Simulation summary

clean Si(100) surface with the p(2×2) buckled-dimer reconstruction, one impact of a neutral 25 eV F atom, normal incidence, impact line 1.79 Å from a top Si atom and 0.84 Å from another Si atom 1.4 Å below the top, slab at 0 K, at peak force on the projectile | PBEsol on r2SCAN geometries (remark: not checked against measurements; one trajectory, not a mean) | relative potential energy (reference: substrate at rest, projectile far from the surface): 4.62 eV
Si0.5Ge0.5(100)-(2×1), with one H on each dimer atom, then modified (added O: 13.1 per nm²), recoil ejection of Si(OH)2 from the surface, kick along the outward normal to the group Si(OH)2 as a whole, which has 2 Si-O bonds to the surface and whose Si lies 1.80 Å below the highest atom, 1.22 nm² cell at 0 K, one trajectory after a recoil of 12.34 eV, the departing fragment being the kicked atoms with any ligands that hung on them, less any that have broken away | r2SCAN molecular dynamics | largest surface-ward force on the departing fragment: 8.88 eV/Å | rise of the departing fragment at the greatest force: 0.99 Å
HfO2 on (001)-oriented Si, O atom (bonded to 3 Hf at 2.06 to 2.14 Å; 1.9 Å from the defect's centre; 6.9 Å into the amorphous HfO2 from the interface) at an O vacancy (charge +2; 6.6 Å into the amorphous HfO2 from the interface) in a stack | PBEsol ΔSCF on HSE06 geometries (remark: atoms' shifts narrowly missed their lab check; one small model of the interface) | O 1s ΔBE, final-state part (with defect minus without, same atom): -0.02 eV
AlN, lithium at the aluminum position neighboring calcium at the aluminum position (LiAl–CaAl), charge 0, spin 1/2, about C1 symmetry, nucleus: N with 4 Al at 1.88 to 1.90 Å, 3.49 Å from the atom with the most spin | PBEsol on HSE06 geometries | isotropic part of the nitrogen-14 hyperfine tensor: 4.77 MHz | dipolar hyperfine coupling T of ¹⁴N (A∥ = A_iso + 2T): 1.89 MHz | quadrupolar coupling constant CQ for nitrogen-14: 0.13 MHz | atomic spin population (Voronoi partitioning): 0.035 electrons
hydroxylated α-cristobalite SiO2(101) (single silanols, 4.9 OH/nm²), band of the O-H stretch of weakly hydrogen-bonded OH bonded to Si (the higher in wavenumber of 2 such; 3 modes per cell) at the reacting site after the step O-SiMe3* + [AlMe2(OiPr)]2 → O-Al2Me3(OiPr)2* + SiMe4 (earlier: SiMe3(NMe2) binds at O-H and loses NMe2 as HNMe2), simulation cell of 1.6 nm² | r2SCAN+rVV10 (remark: such values missed their lab check in r2SCAN+rVV10; the product may have lower forms; rough for a hydrogen-bonded group) | anharmonic frequency (Morse estimate): 3557 cm^-1
SiHBr2(ads) → SiBr2(ads) + H(ads) on hexagonal MoSi2(10-11) (Si termination) | harmonic transition-state theory on RPBE//rev-vdW-DF2 (remark: no saddle, as the path falls straight to the products) | 300 °C reverse rate constant per site at unit coverages, log10(k/s⁻¹): 7.4
monoclinic HfO2 (space group P21/c), F on O's site next to Lu on Hf's site, charge -1, spin 1/2, on the O site with 3 Hf at a mean 2.08 Å, about C1 symmetry, nucleus: Hf with 6 O at 2.07 to 2.28 Å and 1 F at 2.16 Å, with the most spin | PBEsol on HSE06 geometries (remark: hardly checked against measurements for such a metal; the orbital term is left out, and may be large; the isotropic part lacks core polarization) | Hf-177 isotropic HFCC: 5.82 MHz | ¹⁷⁷Hf anisotropic hyperfine parameter b (A∥ = a + 2b): 6.49 MHz
a 5-atom Fe cluster on bare RuO2(110), lowest form found, unreacted with the surface | RPBE (remark: the same calculation in r2SCAN+rVV10 missed its lab check; rests on an intact structure that is metastable against reacting with the surface; the slab's magnetism may be an artefact) | Eb/n relative to isolated adatoms (positive = attractive): 0.20 eV | detachment energy of one atom to an isolated adatom: 0.31 eV | energy per metal atom referenced to the bulk phase of the metal: 0.74 eV | mean adsorption energy per atom relative to free atoms (positive = exothermic): 3.54 eV | energy cost of dividing into two surface-bound clusters with 3 and 2 atoms: 0.81 eV
substitutional F on the N site in the TiN(001)/m-HfO2(010)/TiN(001) MIM stack, O-rich by 7.5 per nm², topmost electrode plane facing the oxide at interface 1, 5 Ti ligands, Ns = 9.4×10¹³ cm⁻² | HSE (remark: one site in one model; includes a wider rearrangement of the stack; not checked against measurements) | E_f(EF,electrode) relative to molecular F2 and molecular N2: -3.94 eV
a single Au adatom on bare CoSi2(111), ending in a Si-Co-Si trilayer | rev-vdW-DF2 (remark: the same calculation in r2SCAN+rVV10 missed its lab check on barriers) | minimum activation energy for surface diffusion by hopping: 0.426 eV
gas-phase dissociative electron attachment e⁻ + NiF(iPr-amd) → Ni(iPr-amd)⁻ (rearranged) + F, iPr-amd: N,N'-diisopropylacetamidinato | ωB97M-V//ωB97X-D3(BJ) (remark: not checked against measurements; spin-contaminated; lacks the spin-orbit correction) | minimum energy thermochemically required for the reaction at 0 K: 4.59 eV
amorphous indium zinc oxide with an atomic In:Zn ratio of 1:1, O atom (bonded to 1 In and 3 Zn; 3.98 Å from the defect) at interstitial H (charge +1; as a hydroxyl; nearest metals Zn at 2.5 Å, Zn at 2.5 Å, In at 2.7 Å, In at 3.0 Å and In at 3.0 Å) | r²SCAN (remark: not checked against measurements; a learned potential made the glass; without the cell's charged background, about 0.2 eV higher per unit of positive charge; with the core hole its sign may differ) | initial-state O 1s core-level shift (CLS) from the mean O binding energy in the defect-free film: -0.26 eV | O 1s binding energy shift in the initial-state approximation, relative to the same atom without the defect: 0.10 eV
MgO, platinum at the magnesium position (PtMg), spin magnetic moments of 1 and 2 μB in charge states +1 and 0, respectively | HSE (remark: a lower electronic state was found; such values missed their lab check) | 0 K emission peak width (FWHM) for capture of a CBM electron by the +1 charge state: 0.85 eV
Ni2Si (space group No. 62), vacancy-mediated cobalt diffusion, Ni-substitutional, in a pair with V_Ni, axes chosen so that c > a > b | optB86b-vdW on r2SCAN geometries | μ(Co) at the transition state: 0 μB
product complex of the gas-phase protolysis Rh(EtCp)(chd) + PH3 → Rh(PH2)(chd) + EtCpH, singlet; EtCpH: 1-ethylcyclopentadiene, chd: 1,3-cyclohexadiene | PW6B95-D3(BJ)//ωB97X-D3(BJ) (remark: not checked against measurements) | enthalpy change from the free reactants at 298 K: 42.4 kJ/mol
OH-terminated anatase TiO2(001) (4.7 terminal OH nm⁻²), O atom (bonded to C, and to Ti of the surface; accepting an H bond from O) of intact adsorbed acetylacetone (enol), surface coverage 0.78 nm⁻² | r2SCAN on r2SCAN+rVV10 geometries (remark: the real surface's full reconstruction is left out) | ground-state q_Bader(O): -1.23 e | Bader atomic charge q(O) in the core-hole final state, hole charge counted: -0.75 e | core-hole-induced increase in the adsorbate's Bader electron count (overestimates CT): 0.14
pristine Ru(0001) slab, band of the bend of CH bonded to two C and Ru (mixed with the bend of CH bonded to two C; skeletal bend at CH bonded to two C and Ru; the 5th highest in wavenumber of 6 such; 2 modes per cell) at the reacting site before the step C5H5* + H* → CpH (earlier: CpH dissociates at a bond to H), simulation cell of 1.0 nm² | r2SCAN+rVV10 (remark: not checked against measurements) | integrated IR absorption intensity per cell, polarised along the surface normal: 8.5 km/mol
amorphous indium zinc oxide with an atomic In:Zn ratio of 1:5, nearest metal to an H on metal at an O vacancy holding two H (charge 0) | LAK ΔSCF on r2SCAN geometries (remark: not checked against measurements; a learned potential made the glass) | average Zn 2p chemical shift at 10 zinc sites from the mean zinc binding energy in the defect-free film: 0.22 eV | lowest shift in Zn 2p core-electron binding energy (ΔCEBE) among 10 zinc sites, measured from the zinc mean in the defect-free film: -0.25 eV | Zn 2p core-level binding energy shift relative to the Zn average in the defect-free film (maximum over 10 sites where the atom is Zn): 0.96 eV | 1σ of the Zn 2p CLS (N = 10 sites with Zn as that atom): 0.36 eV
bond-breaking step that turns adsorbed SiH3OCH(CH3)2 into adsorbed SiH2OCH(CH3)2 plus hydrogen adatom on Si/Ti-terminated Ti5Si3(0001) | optB88-vdW//rev-vdW-DF2 (remark: not checked against measurements; the program warned about an electronic state) | energy change of the surface reaction, each species adsorbed on its own: -0.99 eV
F interstitial near the amorphous Al2O3/amorphous InGaZn4O7 interface, layer: amorphous Al2O3, distance from interface 1: 0.1 Å, bonded atoms: 1 Al + 1 Zn (charge +1), 2 Al (charge -1) | HSE (remark: one site in one model; a metastable level; the glass itself may hold the carrier; includes a wider rearrangement of the stack; involves a charge at which the stack's own anions bond to each other; the defect moves or rebonds away from this site; not converged with the cell's size; this method missed its lab check) | (+1/0) charge transition level above the VBM of amorphous InGaZn4O7: 0.94 eV | Ec − E(+1/0), amorphous InGaZn4O7: 1.54 eV | (+1/0) charge transition level above the VBM of amorphous Al2O3: 0.79 eV | Ec − E(+1/0), amorphous Al2O3: 4.64 eV
amorphous oxide with a metal composition of In:Ga:Zn = 2:3:1, In atom (neighbours O at 2.10, 2.13, 2.13 and 2.16 Å; H at 1.89 Å; nearest metal In at 3.25 Å; 1.89 Å from the defect) at an O vacancy holding one H (charge -1; as H on metal; the missing O was bonded to 3 In; nearest metals In at 1.8 Å, In at 2.3 Å, In at 2.5 Å, Zn at 2.9 Å and Ga at 3.0 Å) | HSE06 ΔSCF on r2SCAN geometries (remark: not checked against measurements; a learned potential made the glass; metals trap two of the electrons, and in HSE06 such forms are almost never as stable as charge +1; without the cell's charged background, about 0.2 eV higher per unit of positive charge) | indium 3d core-level binding energy minus its mean value in the film without defects: 0.29 eV
amorphous gallium zinc oxide with an atomic Ga:Zn ratio of 5:1, Ga atom (neighbours O at 1.82, 1.87, 1.94, 1.95 and 2.05 Å; nearest metal Ga at 2.85 Å; 3.02 Å from the defect) at an O vacancy (charge +2; the missing O was bonded to 3 Ga; nearest metals Ga at 2.6 Å, Ga at 2.7 Å, Ga at 2.8 Å, Ga at 3.0 Å and Ga at 3.4 Å) | HSE06 ΔSCF on r2SCAN geometries (remark: not checked against measurements; a learned potential made the glass; without the cell's charged background, about 0.2 eV higher per unit of positive charge) | gallium 2p core-level binding energy minus its mean value in the film without defects: -0.20 eV
ZnSe (F-43m) with Br on 6.25% of the Se sites (1.4×10²¹ cm⁻³), periodic array of neutral dopants, at the undoped r2SCAN lattice | r²SCAN (remark: not checked against measurements; rough, as the carriers share unlike valleys) | mean Δa/a0 (free cell): 0.771 % | doping-induced linear strain coefficient β (ε = βN): 5.61 Å3 | calculated band gap change due to dopant-induced lattice strain alone: -0.099 eV
amorphous InGaZnO4 of low density (5.24 g/cm³), O atom (bonded to 1 In, 2 Ga and 1 Zn; to 1 In, 1 Ga and 2 Zn without the defect; 2.65 Å from the defect) at an O vacancy holding one H (charge -1; as H on metal; the missing O was bonded to 2 In and 1 Zn; nearest metals In at 1.5 Å, In at 1.8 Å, Zn at 2.1 Å, Ga at 3.3 Å and Zn at 3.5 Å) | r²SCAN (remark: not checked against measurements; a learned potential made the glass; it may ionize in a larger cell; metals trap two of the electrons, and in HSE06 such forms are almost never as stable as charge +1; without the cell's charged background, about 0.2 eV higher per unit of positive charge; with the core hole its sign may differ) | initial-state O 1s core-level shift (CLS) from the mean O binding energy in the defect-free film: -0.46 eV | O 1s binding energy shift in the initial-state approximation, relative to the same atom without the defect: -0.01 eV
Zr_Al at the 180° domain wall parallel to (21-30) in hexagonal wurtzite AlN, an IDB* broken by a kink at every 2.5 cells, which steps forward by shifting these kinks along, carrying one defect of charge +1 on every 123 Å² of wall | r2SCAN on r2SCAN+rVV10 geometries (remark: not checked against measurements) | energy barrier for moving the defect-free domain wall over the same wall area: 1.519 eV
pristine Rh(111) slab, band of the Rh-F stretch of F bonded to Mo and Rh (mixed with the skeletal bend at Mo bonded to five F and three Rh; 2 modes per cell) at the reacting site after the step MoF6 → MoF5* + F*, simulation cell of 1.0 nm² | GGA-PBEsol (remark: the product may have lower forms) | average length of the stretching bonds: 2.199 Å
ferroelectric LiNbO3 (space group R3c), Pd on Nb's site | r2SCAN with HSE06 band edges + a polaron self-interaction correction (remark: less sure for a partly filled d or f shell; a charge may not be stable; the host's gap is unsure) | trap level Et − Ev (0/−1): 1.54 eV | trap depth Ec − Et (0/−1): 3.49 eV
tungsten substituting for ruthenium at the Σ7 (321)[-111] symmetric tilt grain boundary in CsCl-type RuAl, Ru substitutional site, 2.2 Å off the boundary plane, 1 solute/1.00 nm² | r²SCAN (remark: not checked against measurements) | energy change on moving the solute from a substitutional site in bulk RuAl to the segregation site: -0.40 eV
one iridium atom incorporated on the tungsten sublattice of tetragonal WSi2 at 3.1 Å below the silicon-terminated (112) face | BEEF-vdW on rescaled rev-vdW-DF2 geometries (remark: the same calculation in rev-vdW-DF2 missed its lab check on pure metals) | substitution energy E_sub (Ir on the W site, elemental solid reference states): -0.16 eV | solute segregation energy (zero at the corresponding site 5.1 Å deep, negative where this site is more stable): -0.27 eV
amorphous In-Ga-Zn oxide (In:Ga:Zn = 1:4:1), O atom (bonded to 2 In and 1 Ga at 1.85 to 2.19 Å), defect-free, quenched sample 6 | LAK on r2SCAN geometries (remark: such values missed their lab check; a learned potential made the glass) | NQCC C_Q for ¹⁷O: 4.80 MHz
Mo at one Ti site 4.2 Å deep in the TiN(100) slab | rev-vdW-DF2 | Mo–Ti nearest-neighbour distance: 2.92 Å
NH2/NH3-terminated GaN(0001) (3:1 ratio, one ligand on every top Ga), etch step *Ga + *NH2 + HF(g) + NH3(g) → *Ga-F + NH3(g) + NH3(g) (HF turning NH2 into NH3, with NH3 as the proton's relay), cell area 1.05 nm² | HSE06-D3(BJ)//r2SCAN+rVV10 (remark: not checked against measurements; the polar slab has an unscreened field) | coadsorption energy of the two molecules before reaction (negative = bound): -1.05 eV | E_rxn, isolated reactants to isolated products: -1.15 eV | overall reaction energy at the most favorable site found, separated reactants to separated products: -1.15 eV | ΔE_rxn (separated reactants → adsorbed products, before desorption): -0.34 eV